Computed values

r2SCAN+rVV10 run on bare NiSi(010), in the setting Pnma, whose b is the shortest axis, surface Ni atom (bonded to H and 4 Si, and to B of the adsorbate; 0.3 Å above the adsorbate-free surface's top heavy atom; one of 2 alike) beside intact adsorbed B2H6, coverage 0.89 per nm² (remark: the thin slab distorts; the surface is metastable, as it has a lower form; at best metastable, as a reacted form is lower; a bond of the surface opens) finished: Ni–H bond length = 1.60 Å, Ni-Si bond length (min) = 2.28 Å, longest Ni–Si bond = 2.37 Å, Ni–B bond length to the adsorbate = 2.20 Å